DFT results

Crystal & Space group & Theory & Result \\
\hline
epsilon-Cu3Sn & Pmmn & r²SCAN & root-mean-square Fermi speed ⟨v_F²⟩^(1/2) 10.87 10⁵ m/s; plasma frequency along the a axis 7.70 eV; plasma frequency along the b axis 7.40 eV; plasma frequency along the c axis 7.19 eV \\
SbSn$_{4}$ & I4$_{1}$/a, no. 88 & r²SCAN & root-mean-square Fermi speed ⟨v_F²⟩^(1/2) 5.91 10⁵ m/s; plasma frequency along the a axis 3.42 eV; plasma frequency along the b axis 3.42 eV; plasma frequency along the c axis 3.57 eV \\
Hf4CN3 & P4/mmm & r²SCAN & root-mean-square Fermi speed ⟨v_F²⟩^(1/2) 9.47 10⁵ m/s; plasma frequency along the a axis 7.59 eV; plasma frequency along the b axis 7.59 eV; plasma frequency along the c axis 6.57 eV \\
S$_{6}$Ta$_{2}$Zr & C2/m, no. 12 & r2SCAN+rVV10 & root-mean-square Fermi speed ⟨v_F²⟩^(1/2) 4.84 10⁵ m/s; smallest principal value of the plasma frequency tensor 1.36 eV; resistivity scaling figure of merit ρ$_{0}$ × λ 18.8 10⁻¹⁶ Ω m²; resistivity–mean free path product along the most favorable axis 11.4 10⁻¹⁶ Ω m²; ρ × λ (worst-case axis) 117.0 10⁻¹⁶ Ω m²; plasma frequency along the a axis 3.92 eV \\
ordered TaGe$_{0.25}$Si$_{1.75}$ & P3$_{2}$12, no. 153 & r²SCAN & root-mean-square Fermi speed ⟨v_F²⟩^(1/2) 4.14 10⁵ m/s; plasma frequency along the a axis 2.84 eV; plasma frequency along the b axis 2.84 eV; plasma frequency along the c axis 3.62 eV \\
Nb$_{2}$BaKO$_{6}$ & Fm$\bar{3}$m, No. 225 & r²SCAN & root-mean-square Fermi speed ⟨v_F²⟩^(1/2) 6.32 10⁵ m/s; plasma frequency along the a axis 3.83 eV; plasma frequency along the b axis 3.83 eV; plasma frequency along the c axis 3.83 eV \\
F$_{5}$O$_{7}$Ta$_{4}$ & C2/m, no. 12 & r²SCAN & root-mean-square Fermi speed ⟨v_F²⟩^(1/2) 4.09 10⁵ m/s \\
AuBe$_{2}$ & P6$_{3}$/mmc, no. 194 & r²SCAN & root-mean-square Fermi speed ⟨v_F²⟩^(1/2) 4.84 10⁵ m/s; plasma frequency along the a axis 3.42 eV; plasma frequency along the b axis 3.42 eV; plasma frequency along the c axis 3.71 eV \\